DFT results

Task: estimate the LDA (VWN) result for monoclinic InBi2S4I [C2/m] (biaxial ε∥ = +3%, (001) plane).
Answer: calculated VBM–CBM gap 1.14 eV

Task: estimate the rSCAN result for rhombohedral Al3SbO7 [R3m] (lattice fixed to that of Al3PO7).
Answer: electron effective mass 0.57 m_0